Simulation summary

Formula  Space group  Theory  Result
C5H13N3O5  P21  r²SCAN+rVV10  electrons per atom (filled shells, N 2p) 3.2; band centre from the valence band top (filled shells, N 2p) -7.11 eV
La2IrO6  P2_1/c, no. 14  r2SCAN meta-GGA  electrons per atom (filled shells, La 5d) 1.1; band centre from the valence band top (filled shells, La 5d) -3.15 eV; electrons per atom (filled shells, La 4f) 0.2; band centre from the valence band top (filled shells, La 4f) -2.14 eV; electrons per atom (filled shells, Ir 5d) 6.0; band centre from the valence band top (filled shells, Ir 5d) -4.98 eV
Ba3AuSn3  C2/m  r2SCAN meta-GGA  electrons per atom (filled shells, Sn 5p) 3.6; band centre from the Fermi level (filled shells, Sn 5p) -1.63 eV
LiEu4(CN2)3I3  P6_3/mmc, no. 194  r2SCAN meta-GGA  electrons per atom (filled shells, Eu 5d) 0.9; band centre from the valence band top (filled shells, Eu 5d) -5.98 eV; electrons per atom (filled shells, Eu 4f) 6.9; band centre from the valence band top (filled shells, Eu 4f) -0.42 eV; electrons per atom (filled shells, C 2p) 1.9; band centre from the valence band top (filled shells, C 2p) -7.67 eV
Ba(ClO3)2·H2O  C2/c, no. 15  r2SCAN meta-GGA  electrons per atom (filled shells, Ba 5p) 6.0; band centre from the valence band top (filled shells, Ba 5p) -10.10 eV; electrons per atom (filled shells, H 1s) 0.4; band centre from the valence band top (filled shells, H 1s) -6.39 eV; electrons per atom (filled shells, Cl 3p) 2.4; band centre from the valence band top (filled shells, Cl 3p) -6.69 eV
Li4CoO4  P-1, no. 2  r²SCAN+U  electrons per atom (filled shells, Co 3d) 6.7; band centre from the valence band top (filled shells, Co 3d) -5.11 eV; electrons per atom (filled shells, O 2p) 5.2; band centre from the valence band top (filled shells, O 2p) -2.03 eV
Ba4Rh3O10  P21/c  r2SCAN meta-GGA  electrons per atom (filled shells, Ba 5p) 5.9; band centre from the Fermi level (filled shells, Ba 5p) -11.79 eV; electrons per atom (filled shells, Rh 4d) 7.0; band centre from the Fermi level (filled shells, Rh 4d) -3.64 eV; electrons per atom (filled shells, O 2p) 5.0; band centre from the Fermi level (filled shells, O 2p) -3.34 eV
Cr7(PO4)6  P-1, no. 2  r²SCAN+U  electrons per atom (filled shells, Cr 3d) 4.2; band centre from the valence band top (filled shells, Cr 3d) -3.62 eV; electrons per atom (filled shells, P 3p) 1.0; band centre from the valence band top (filled shells, P 3p) -8.23 eV; electrons per atom (filled shells, O 2p) 5.0; band centre from the valence band top (filled shells, O 2p) -6.04 eV
RbSnIO6  P6322  r2SCAN meta-GGA  electrons per atom (filled shells, I 5p) 1.5; band centre from the valence band top (filled shells, I 5p) -5.56 eV; electrons per atom (filled shells, O 2p) 5.0; band centre from the valence band top (filled shells, O 2p) -1.95 eV
MnGeS3  P2_1/c, no. 14  r²SCAN+rVV10  electrons per atom (filled shells, Mn 3d) 5.3; band centre from the valence band top (filled shells, Mn 3d) -2.80 eV; electrons per atom (filled shells, Ge 4s) 1.2; band centre from the valence band top (filled shells, Ge 4s) -10.71 eV; electrons per atom (filled shells, Ge 4p) 2.2; electrons per atom (filled shells, S 3p) 4.7
Yb4YO(BO3)3  Cm  r2SCAN meta-GGA  electrons per atom (filled shells, Yb 5d) 0.9; band centre from the valence band top (filled shells, Yb 5d) -7.36 eV; electrons per atom (filled shells, Yb 4f) 13.8; band centre from the valence band top (filled shells, Yb 4f) -0.15 eV; electrons per atom (filled shells, Y 4d) 1.2; band centre from the valence band top (filled shells, Y 4d) -7.09 eV
Rb2UNpSe6  Fm-3m  r²SCAN+rVV10  electrons per atom (filled shells, Rb 4p) 6.0; band centre from the valence band top (filled shells, Rb 4p) -10.84 eV; electrons per atom (filled shells, U 6d) 2.9; electrons per atom (filled shells, U 5f) 2.9; band centre from the valence band top (filled shells, U 5f) -1.67 eV; electrons per atom (filled shells, Np 6d) 2.5
La2MgPd4Si3  P-4m2, no. 115  r2SCAN meta-GGA  electrons per atom (filled shells, La 5d) 2.2; band centre from the Fermi level (filled shells, La 5d) -2.45 eV; electrons per atom (filled shells, La 4f) 0.2; band centre from the Fermi level (filled shells, La 4f) -2.04 eV; electrons per atom (filled shells, Pd 4d) 9.3; band centre from the Fermi level (filled shells, Pd 4d) -3.75 eV
HgSn2Bi2  P4/mbm  r²SCAN+rVV10  electrons per atom (filled shells, Hg 5d) 10; band centre from the Fermi level (filled shells, Hg 5d) -6.64 eV; electrons per atom (filled shells, Sn 5s) 1.7; band centre from the Fermi level (filled shells, Sn 5s) -6.62 eV; electrons per atom (filled shells, Sn 5p) 2.4; band centre from the Fermi level (filled shells, Sn 5p) -3.18 eV
CaMo2O4  Pmmn, no. 59  r²SCAN+U  electrons per atom (filled shells, Mo 4d) 4.1; band centre from the valence band top (filled shells, Mo 4d) -3.06 eV; electrons per atom (filled shells, O 2p) 5.1; band centre from the valence band top (filled shells, O 2p) -4.04 eV
AgPtPuO6  P-31c, no. 163  r2SCAN meta-GGA  electrons per atom (filled shells, Ag 4d) 9.7; band centre from the valence band top (filled shells, Ag 4d) -2.19 eV; electrons per atom (filled shells, Pt 5d) 7.5; band centre from the valence band top (filled shells, Pt 5d) -4.88 eV; electrons per atom (filled shells, Pu 6d) 1.5; band centre from the valence band top (filled shells, Pu 6d) -5.32 eV